First-principles data

Crystal & Symmetry & Functional & Relative energy E_rel (reference: Pmmm structure) [meV atom⁻¹] \\
\hline
Ag1 K1 O2 & C2/c & DFT-PBEsol & -1.00 \\